Simulation summary

According to DFT (r2SCAN), monolayer SiTe (SnS type) (in a form that is relaxed from a start with the two planes slid opposite ways, and the metals close together between the chalcogens, on the polar form's lattice) (remark: not checked against measurements; the gap closes away from the polar form, so it's sensitive to the k-mesh; the gap closes, so it's sensitive to the k-mesh) has an energy relative to the polar form of -601.11 meV per 4-atom cell. At the DFT (r2SCAN) level, monolayer SnSiSSe in the SnS structure (Si, S above, Sn, Se below) (with the polar displacement turned along the zigzag axis, on the polar form's lattice) (remark: not checked against measurements; the gap closes away from the polar form, so it's sensitive to the k-mesh) shows an energy relative to the polar form of 1053.10 meV per 4-atom cell. According to DFT (LDA), monolayer SnTe (SnS type) (at +2% strain along the zigzag axis with the other axis held, in a form that is relaxed from a start with the two planes slid opposite ways, and the metals close together between the chalcogens, on the polar form's lattice) (remark: not checked against measurements; the gap closes, so it's sensitive to the k-mesh; it has no polar well) has an energy relative to the polar form of 299.91 meV per 4-atom cell.